compound & space group & case & method & remark & result \\
\hline
zinc-blende GaAs & F-43m & Mg on Ga's site next to Si on Ga's site, charge 0, Cs symmetry, atom: the defect's Mg, with 4 As as neighbours & r2SCAN meta-GGA & - & single-atom (Einstein) wavenumber (stiffest axis, with all other atoms held) 303 cm-1; single-atom (Einstein) wavenumber (middle axis, with all other atoms held) 298 cm-1; single-atom (Einstein) wavenumber (softest axis, with all other atoms held) 285 cm-1 \\
an extra Cu atom in amorphous Zn2SiO4 & - & charge +1, mean over cells & PBEsol on r2SCAN geometries & not checked against measurements; a learned potential made the glass & barrier to migrate 10 Å from its lowest site 1.30 eV \\
a-SiO2 with 4.1 OH/nm² & - & reaction O-H* + O-AlBr2* → (O)2AlBr* + HBr (later ligand exchange; following O-H* + AlBr3 → O-AlBr2* + HBr; the grafted Al is bonded to one O and one OH of the surface), 1.45 nm² cell & transition-state theory on r2SCAN+rVV10 & this method missed its lab check on barriers; one patch of a glass that a learned potential made; the products lie above the transition state & log10 of the rate constant of crossing the barrier in s⁻¹ (100 °C) -3.9; log10 of the rate constant of crossing the barrier in s⁻¹ (200 °C) -0.2; log10 of the rate constant of crossing the barrier in s⁻¹ (300 °C) 2.2; log10 of the rate constant of crossing the barrier in s⁻¹ (400 °C) 3.9 \\
polar Pca2₁ phase of Hf0.5Zr0.5O2 with 3.12 cat.% Sr and compensating vacancies on 1.56% of O sites & - & clamped to the polar phase's (111) plane at -2% biaxial strain, in its own lowest orientation, one quasi-random Zr16Hf15SrO63 cell & r2SCAN+rVV10 & - & volume per cation site 32.99 Å³; mean in-plane stress (positive if tensile) -8.1 GPa \\
tungsten silicide & - & ledge along [001] on the (110)-oriented surface, C11b structure, unreconstructed, one layer high, from the vicinal (320) surface with terraces 11.3 Å wide & r2SCAN+rVV10 on rescaled PBEsol geometries & this method missed its lab check & step formation energy per period 1090 meV; step formation energy per length 139.8 meV/Å \\
amorphous In-Ga-Zn oxide (In:Ga:Zn = 2:3:1) & - & O atom (bonded to 1 In, 1 Ga and 2 Zn; 2.95 Å from the defect) at interstitial H (charge +1; as a hydroxyl; nearest metals Ga at 2.5 Å, Zn at 2.6 Å, Zn at 2.8 Å, In at 2.9 Å and In at 2.9 Å) & r2SCAN meta-GGA & not checked against measurements; a learned potential made the glass; without the cell's charged background, about 0.2 eV higher per unit of positive charge; with the core hole its sign may differ & initial-state O 1s binding-energy shift (relative to its element's mean in the defect-free film) 0.17 eV; initial-state O 1s binding-energy shift (relative to the same atom without the defect) 0.07 eV \\
a CuInP2S6-type monolayer of CuAlP2S6 & - & relaxed from a polar start, dipole pointing up & HSE06 on r2SCAN+rVV10 geometries & not checked against measurements; another form is lower than the polar one & out-of-plane 2D polarization (positive upward) 5.86 pC/m; electrostatic potential step (vacuum above minus below) 0.662 V \\
reaction SiH3N(CH3)2* → SiH2N(CH3)2* + H* on Si-terminated PtSi(011) (axes b < a < c) precovered with 15.8 Si per nm² & - & 1.58 nm² cell & rev-vdW-DF2 & the surface itself rearranges; the search may have missed a lower arrangement of the layer & Si-H distance in the transition state (breaking bond) 1.72 Å; magnitude of the transition state's imaginary frequency (rigid slab) 386 cm-1; net Bader charge on the adsorbate in the transition state -0.45 e; zero-point correction to the forward barrier -0.12 eV \\
C-type yttrium sesquioxide & - & Ge–N complex (GeY–NO), charge -2, C1 symmetry, local vibrational mode: the only one, mainly a stretch of Ge-N & r2SCAN meta-GGA & its lab check passed, but had no case like this & isotope shift of the harmonic wavenumber (¹⁵N in place of ¹⁴N at the defect's N) -18.7 cm-1 \\
amorphous InGaZnO4 with 6.9 OH per nm² & - & band of the O-H stretch of OH bonded to two Zn (one mode per cell) at the reacting site before the step O-H* + AlMe3 → O-AlMe2* + CH4, 1.2 nm² cell & r2SCAN+rVV10 & such values missed their lab check in r2SCAN+rVV10; one small patch, and a learned potential made the glass & harmonic wavenumber 3762 cm-1; anharmonic wavenumber (Morse estimate) 3573 cm-1; harmonic wavenumber with D in place of H 2739 cm-1 \\
bare (001) surface of C54-TiSi2 & - & O atom (in CH3O; bonded to C, and to Ti of the surface) of reacted SiMe3(OMe) (split into C3H9Si (on Si and Ti) and CH3O (on Ti)), coverage 0.64 per nm² & PBEsol ΔSCF on r2SCAN+rVV10 geometries & not checked against measurements; the thin slab distorts; the surface is metastable, as it has a lower form; other products may be lower & core-level O 1s binding-energy shift (relative to O bonded to C and Si in gaseous SiMe3(OMe), after adding the adsorbate-free surface's work function) -2.59 eV \\
α-aluminum(III) oxide & R-3c & Cl–Mg complex (ClO–MgAl), charge +1, spin 1/2, about C1 symmetry, nucleus: Cl with 3 Al at 2.13 to 2.26 Å and 1 Mg at 2.32 Å, part of the defect, 2.75 Å from the atom with the most spin & PBEsol on HSE06 geometries & this charge is never the stable one; the isotropic part lacks core polarization; in a test radical the isotropic part was over 25% off the all-electron value & isotropic ³⁵Cl hyperfine coupling a -0.46 MHz; axial ³⁵Cl hyperfine coupling b (A∥ = a + 2b) 2.21 MHz \\
h-boron nitride & - & Mg–O complex (MgB–ON), at the measured lattice, charge -1, spin 1/2, about Cs symmetry, nucleus: N with 3 B at 1.44 to 1.51 Å and 1 Mg at 2.29 Å, 1.51 Å from the atom with the most spin & PBEsol on HSE06 geometries & the sign means little, as η is near 1 & quadrupole coupling eQVzz/h of ¹⁴N -0.56 MHz \\
ferroelectric orthorhombic hafnium(IV) oxide & - & Si–Zr complex (SiHf–ZrHf), charge -1, spin 1/2, about C1 symmetry, nucleus: O with 1 Si at 1.71 Å and 2 Hf at 2.11 to 2.23 Å, 1.71 Å from the atom with the most spin & HSE06 hybrid DFT & the electron may be partly the host's own & net p spin on the atom (in its PAW sphere) 0.033 electrons \\
Si-substituted AlSb (F-43m, 3.12% Si occupancy on the Al site, 5.4×10²⁰ cm⁻³) & - & periodic array of neutral dopants, at the undoped r2SCAN+rVV10 lattice, no spin-orbit coupling & TASK on r2SCAN geometries & not checked against measurements & calculated mean energy of the majority-spin impurity band in the gap (above the valence band edge) 1.79 eV; calculated bottom of the majority-spin impurity band in the gap (above the valence band edge) 1.45 eV; calculated top of the majority-spin impurity band in the gap (above the valence band edge) 1.90 eV; filling of the majority-spin impurity band in the gap 90 %; share on Si of the majority-spin impurity band in the gap 20 %; share on Si's neighbors of the majority-spin impurity band in the gap 48 % \\
BaTiO3 (perovskite, 8 f.u.) with 1 Zn-for-Ti and 2 Ta-for-Ti substitutions & - & lowest arrangement found, stress-free, space group Cm, pseudocubic axes a ≤ b ≤ c & DFT-LDA & not checked against measurements; the cell is polar, so this may be a frozen ferroelectric's response; includes local shifts around the defects & ionic polarization from formal charges 11.5 μC/cm² \\